DFT results

We ran rev-vdW-DF2 on a 5-layer stack of WSe2 in AbA CaC AbA BcB CbC stacking (sites lettered from the bottom, anions in capitals) (remark: not checked against measurements) and found that its valence band maximum relative to the vacuum above is -5.125 eV and its conduction band minimum relative to the vacuum above is -4.084 eV.
When a 5-layer-thick WS2 nanosheet stacked in the order AbA, CaC, AbA, CaC, AbA (site letters run upward through the stack, cations lowercase and anions uppercase) is calculated with r²SCAN+rVV10 (remark: not checked against measurements), the valence band maximum relative to the vacuum above (at Γ) is -5.346 eV, the share of the valence band maximum on layer 1 from the bottom is 6 %, the share of the valence band maximum on layer 2 from the bottom is 24 %, the share of the valence band maximum on layer 3 from the bottom is 40 %, the share of the valence band maximum on layer 4 from the bottom is 24 % and the share of the valence band maximum on layer 5 from the bottom is 6 %.
We ran HSE06 on r²SCAN+rVV10 geometries on an 8-layer stack of H-MoTe2 in AbA BcB CaC AbA BcB CaC AbA BcB stacking (sites lettered from the bottom, anions in capitals) (remark: not checked against measurements) and found that its valence band maximum relative to the vacuum above (at K) is -5.209 eV, its share of the valence band maximum on layer 1 from the bottom is 0.00 %, its share of the valence band maximum on layer 2 from the bottom is 0.00 %, its share of the valence band maximum on layer 3 from the bottom is 0.00 %, its share of the valence band maximum on layer 4 from the bottom is 0.00 % and its share of the valence band maximum on layer 5 from the bottom is 0.00 %.
We ran optB86b-vdW on a 5-layer stack of BN in Ab Bc Cb Bc Ab stacking (site letters run upward through the stack, cations lowercase and anions uppercase) (remark: not checked against measurements) and found that its valence band maximum relative to the vacuum above is -6.008 eV and its conduction band minimum relative to the vacuum above is -1.928 eV.